Simulation summary

DFT-r2SCAN run on orthorhombic Al2CaF2O8Sr5 in Fmm2 finished: ε∞ (r2SCAN) = 3.20
r2SCAN+rVV10 run on orthorhombic CsIO5Pd in Imma finished: V/N = 15.5 A^3/atom